Crystal, Space group, Case, Functional, Remark, Result
reaction Ru(EtCp)2* → Ru(EtCp)* + (EtCp)* on Al-terminated RuAl(100) precovered with 14.9 Al per nm², -, slab area 1.61 × 10⁻¹⁴ cm² per cell, harmonic transition-state theory on RPBE//rev-vdW-DF2, "the barrier may be too high, as the path starts above the reactants' lowest state; the layer is metastable; the path may rise further; only an estimate, as no saddle converged; may be too fast, as any rise to the separated fragments isn't counted; the reactant is unbound in this method, so this means little", base-10 logarithm of the forward reaction rate constant in s⁻¹ at 200 °C -12.4; base-10 logarithm of the forward reaction rate constant in s⁻¹ at 300 °C -7.9; base-10 logarithm of the forward reaction rate constant in s⁻¹ at 400 °C -4.8
amorphous 2:3:1 indium-gallium-zinc oxide, -, "O atom (bonded to 3 In and 1 Ga at 1.91 to 2.44 Å), non-defective cell, melt-quench realization 8", r2SCAN, such values missed their lab check; a learned potential made the glass, nuclear quadrupole coupling constant C_Q of ¹⁷O 3.07 MHz; asymmetry parameter η of the electric field gradient tensor 0.35
amorphous Ga-Zn mixed oxide with a molar Ga-to-Zn ratio of 1:1, -, "O atom (bonded to 1 Ga and 2 Zn; to 1 Ga and 3 Zn without the defect; 2.82 Å from the defect) at an O vacancy (charge +2; the missing O was bonded to 1 Ga and 3 Zn; nearest metals Ga at 2.1 Å, Zn at 2.7 Å, Zn at 2.8 Å, Zn at 2.9 Å and Ga at 3.2 Å)", LAK on r²SCAN geometries, such values missed their lab check; a learned potential made the glass; includes a lasting rearrangement of the glass, nuclear quadrupole coupling constant C_Q of ¹⁷O -4.20 MHz
magnesia, -, "manganese substitutional on magnesium (MnMg), charge +1, spin 2, about D4h symmetry, nucleus: Mg with 6 O at 2.07 to 2.11 Å, 4.24 Å from the atom with the most spin, mean of 2 alike", r²SCAN on HSE06 geometries, the isotropic part lacks core polarization, isotropic HFCC of magnesium-25 -0.68 MHz; ²⁵Mg axial hyperfine parameter b (A∥ = a + 2b) -0.12 MHz
In₄AsP₃, "P4̄3m, cubic", "nickel interstitial (Niᵢ), ordered alloy", r²SCAN+rVV10, a lower state may be missing, "number of unpaired electrons (q = +1) 1; number of unpaired electrons (q = 0) 0.0; local magnetic moment on the Ni atom in charge state +1, within its PAW sphere 0.65 μB"
Al(iPr-amd)(CH₃)/Ni₂Al₃(101̄1) (Al-terminated), -, "iPr-amd: N,N'-diisopropylacetamidinate", optB88-vdW//rev-vdW-DF2, the same calculation in rev-vdW-DF2 missed its lab check, "formation energy relative to Al(s), CH₄(g), NH₃(g) and H₂(g) 3.83 eV"
amorphous Ga-Zn mixed oxide with a molar Ga-to-Zn ratio of 1:2, -, "Ga atom (bonded to 4 O; 3.17 Å from the defect) at interstitial H (charge -1; as a hydroxyl; nearest metals Zn at 2.4 Å, Zn at 2.5 Å, Ga at 2.6 Å, Zn at 2.7 Å and Ga at 3.2 Å)", HSE06 on r²SCAN geometries, "such values missed their lab check; a learned potential made the glass; the structure isn't a minimum in HSE06; metals trap two of the electrons, and in HSE06 such forms are almost never as stable as charge +1; includes a lasting rearrangement of the glass", nuclear quadrupole coupling constant C_Q of ⁷¹Ga 9.6 MHz
dissociation of adsorbed HCOOH to adsorbed HCO and OH on the Ru(0001) surface with CH₃ preadsorbed at a coverage of 5.9 nm⁻², -, slab area 1.02 × 10⁻¹⁴ cm² per cell, optB88-vdW//rev-vdW-DF2, the same calculation in rev-vdW-DF2 missed its lab check on clean surfaces' barriers, "reaction barrier measured from the adsorbed reactant 0.23 eV; coverage-induced shift of the transition-state energy from its clean-surface value, both relative to the gas phase -0.04 eV"
"NH₂- and NH-covered beta-phase Si₃N₄(0001) (6.0 and 6.0 per nm², respectively)", -, "Cl atom (in Cl2OV; bonded to V; one of 2 alike) of the adsorbed product of the step N-H* + VOCl3 → N-VOCl2* + HCl, 0.67 nm⁻² coverage", r²SCAN on r²SCAN+rVV10 geometries, "the product may have lower forms; less sure, as electrons probably drifted into a level that the hole pulls down", "Cl Bader charge (core-hole state, incl. hole charge) 0.09 e; extra electrons in the adsorbate's Bader volumes with the core hole relative to the ground state (overestimate of charge transfer) 0.31"
corundum (aluminium oxide), -, "carbon–lanthanum defect pair (CO–LaAl), in the q = 0 charge state", r2SCAN, such values missed their lab check, "initial-state O 1s ΔBE referenced to the defect-free host (1 atom, distance to defect center 3.0 Å, algebraic minimum over 2 nonequivalent sites at that distance) -0.46 eV; O 1s BE shift vs. defect-free bulk in the initial-state approximation (single atom 3.0 Å from the defect centre, higher-valued of 2 environments at this distance) -0.09 eV; ΔEB(O 1s) w.r.t. perfect bulk (initial-state approx., 1 atom, 3.1 Å from defect center) -0.25 eV; ΔEB(O 1s) w.r.t. perfect bulk (initial-state approx., 1 atom, 3.3 Å from defect center) -0.09 eV; ΔEB(O 1s) w.r.t. perfect bulk (initial-state approx., 1 atom, 3.5 Å from defect center) -0.55 eV"
tetragonal (P42/nmc) Hf0.5Zr0.5O2 with Ge on 3.12% of the cation sites and Ce on 3.12% of the cation sites, -, "stress-free, one quasi-random Hf15Zr15GeCeO64 cell", r²SCAN+rVV10, -, ECN(Ce) 7.7; mean interatomic distance from Ce to its bonded neighbors 2.297 Å; ECN(O) 3.2; mean interatomic distance from O to its bonded neighbors 2.127 Å
the reaction NH3* → NH2* + H* on Si/Ti-terminated Ti5Si3(0001), -, -, RPBE//rev-vdW-DF2, the program warned about an electronic state, reaction barrier measured from the adsorbed reactant 0.93 eV; apparent activation energy relative to the gas-phase reactant 0.10 eV
amorphous 2:1:3 indium-gallium-zinc oxide, -, "O atom (bonded to 1 In, 2 Ga and 1 Zn at 1.93 to 2.18 Å), non-defective cell, melt-quench realization 4", HSE06 on r²SCAN geometries, such values missed their lab check; a learned potential made the glass, nuclear quadrupole coupling constant C_Q of ¹⁷O -2.23 MHz
reaction ScCp2Cl* → Sc(cyclo[CCHCHCHCH])CpCl* + H* on Al/Sc-terminated Al3Sc(111) precovered with 3.4 CH3CH(CH2)CH3 per nm², -, slab area 2.03 × 10⁻¹⁴ cm² per cell, RPBE//rev-vdW-DF2, "the reactant is unbound in this method, so this means little", reaction barrier measured from the adsorbed reactant 2.58 eV
splitting of the Si–Si linkage in SiH(SiH₃)(OH)-SiH₃ (a molecular model of silicon) by the combined action of HF and H₃O⁺ in water, -, "reactants plus 3 explicit H2O, preformed etchant complex conc. 1 M, associative mechanism, alt. to lowest path found", LC-ωPBE-D3(BJ)/SMD//B3LYP-D4, this method missed its lab check, ΔG‡ at 25 °C (maximum rise in G from the reactants or any prior minimum) 127.9 kJ/mol
bare GaN(10-10), -, "ordered monolayer of the thiol C6HF5S (R-SH → RS* + H*, R = pentafluorophenyl, H* on a surface anion), 4.06 molecules per nm², 2 per cell", rev-vdW-DF2, this kind of calculation missed its lab check; such changes were mostly too negative, "work function change upon coating (vacuum level shift, no band bending) 0.87 eV"
monoclinic HfO2, P21/c, "Sc on Hf's site, charge +1, spin 1, about C1 symmetry, nucleus: O with 3 Hf at 2.04 to 2.21 Å, 2.64 Å from the atom with the most spin", r²SCAN on HSE06 geometries, "a lower, rearranged state exists", CQ(¹⁷O) -1.77 MHz; Voronoi spin population of the atom 0.098 electrons
elemental silicon, -, "zinc–hydrogen defect pair (Zn(Si)–Hᵢ), most stable configuration of each charge state", r2SCAN, -, lowest principal value of the force dipole tensor at defect charge q = 0 (positive when it dilates the crystal) 0.2 eV; second-largest principal component of the elastic dipole tensor for charge state 0 (positive if the defect expands the lattice) 8.3 eV; largest principal value of the elastic dipole tensor in charge state 0 (positive for lattice expansion) 9.3 eV
H/Ge(100)-(2×1) with H-Ge-Ge-H dimers, -, "etch step (*Ge)2(*GeH)Ge• + Cl2(g) → (*Ge)2(*GeH)GeCl + Cl(g) (the dangling bond taking Cl from Cl2), simulation box with 1.28 nm² in-plane area", HSE06-D3(BJ)//r²SCAN+rVV10, this method missed its lab check on barriers; no saddle was found; other bonds change too; semilocal DFT tends to lower or remove radicals' barriers; the barrier from the intact adsorbed state is unknown, "effective barrier (largest energy rise from an earlier to a later state along the pathway, including desorption) 1.60 eV"
clean GaAs (110) facet, -, "reaction GaCl3(g) → GaCl2* + Cl* (dissociative adsorption; GaCl2 goes to the As atom and Cl to the Ga atom) at two bonded surface atoms (bare Ga and bare As), slab model with a 1.35 nm² lateral cell", transition-state theory on rev-vdW-DF2//r²SCAN+rVV10, r2SCAN+rVV10 missed its lab check on barriers, log10 of the rate constant in s⁻¹ from the adsorbed state at 400 °C 7.4; log10 of the rate constant in s⁻¹ from the adsorbed state at 550 °C 8.4; log10 of the rate constant in s⁻¹ from the adsorbed state at 700 °C 9.1
amorphous Ga-Zn mixed oxide with a molar Ga-to-Zn ratio of 5:1, -, "Ga atom (bonded to 4 O; 3.55 Å from the defect) at an O vacancy holding two H (charge +2; as one H on metal and a hydroxyl; the missing O was bonded to 3 Ga; nearest metals Ga at 1.6 Å, Ga at 2.6 Å, Ga at 3.0 Å, Ga at 3.3 Å and Ga at 3.3 Å)", HSE06 on r²SCAN geometries, such values missed their lab check; a learned potential made the glass, nuclear quadrupole coupling constant C_Q of ⁷¹Ga 14.4 MHz
amorphous Ru36Al54O10, -, "melt-quenched, atoms at rest", PBEsol + Kubo-Greenwood, "the same calculation in r2SCAN missed its lab check on glasses; the true value may be far higher, owing to localization; its elements have begun to separate, so it may depend on the cell's size; a learned potential made the glass", residual dc resistivity 318 μΩ·cm
additional Ir atom in carbon-doped oxide (SiCOH) with one methyl per Si atom, -, "in the +1 charge state, mean over the most stable site of each cell", r2SCAN, this method missed its lab check; the glass is a bond-switching model, first-neighbour distance of the Ir atom 1.58 Å
MgZnO₂, "Pmc2₁, orthorhombic", "rhodium substitutional on zinc (RhZn), ordered alloy", r2SCAN, the spin is unsure, "number of unpaired electrons (q = +3) 0.0; number of unpaired electrons (q = +2) 1; number of unpaired electrons (q = +1) 2; number of unpaired electrons (q = 0) 3; local magnetic moment on the Rh atom in charge state +2, within its PAW sphere 0.64 μB; local magnetic moment on the Rh atom in charge state +1, within its PAW sphere 1.43 μB"